First-principles data

Formula  System  Theory  eQV_zz/h at the ⁷⁵As nucleus [MHz]  Asymmetry parameter η  Local spin population from Voronoi analysis [electrons]  Site-projected net spin of s character (PAW sphere) [electrons]  p-projected spin magnetization within the atom's PAW sphere [electrons]  Integrated d spin density inside the atomic PAW sphere [electrons]
gallium monoarsenide  W$_{\mathrm{Ga}}$ center, charge +1, spin 1, about Td symmetry, nucleus: As with 1 W at 2.46 Å and 3 Ga at 2.49 Å, 2.46 Å from the atom with the most spin, mean of 4 alike  HSE06  -47.1  0.00  -0.008  -0.004  -0.037  0.010